Task: estimate the r²SCAN result for a neutral S vacancy in LaYPS [R3m] (52-atom cell, from the pure elements).
Answer: formation energy 5.14 eV

Task: estimate the rVV10 result for a neutral Bi-on-Te antisite (Bi_Te) (site 3 of 8) in Bi2Sb4SeTe8 [#156] (45-atom supercell, elemental reference states).
Answer: formation energy 1.10 eV

Q: What does r²SCAN+D3(BJ)-ATM give for a neutral vanadium monovacancy (v_V) (next to 6 C) in Ti3V3C5N [#123] (48-atom supercell, elemental reference states) (remark: doubtful: it includes the strain energy of another functional's geometry)?
A: The formation energy is 6.03 eV.

Task: estimate the GGA-PBEsol result for a neutral Mo-on-Hf antisite (Mo_Hf) (8-fold site) in Hf5Mo5Ge6 [#150] (32-atom supercell, elemental reference states).
Answer: formation energy 0.85 eV

Task: estimate the r²SCAN+rVV10 result for a neutral Fe-on-Al antisite (Fe_Al) in FeAlO4 [#109] (36-atom supercell, elemental reference states) (remark: not the ground state).
Answer: formation energy 4.18 eV

Task: estimate the SevenNet-l3i5 (machine-learned potential) result for a neutral Zn vacancy in ZrTiZn4 [F-43m] (24-atom cell, from the pure elements).
Answer: formation energy 1.32 eV

Q: What does r²SCAN give for a neutral Ti monovacancy (V_Ti) (site 1 of 3) in ZrTi3Pt4Si4 [#6] (24-atom supercell, elemental reference states)?
A: The formation energy is 3.05 eV.

Task: estimate the optB86b-vdW result for a neutral Ga-on-In antisite (Ga_In) (site 4 of 4) in In4GaAl2As7 [#160] (42-atom supercell, elemental reference states) (remark: doubtful: it includes the strain energy of another functional's geometry).
Answer: formation energy -0.39 eV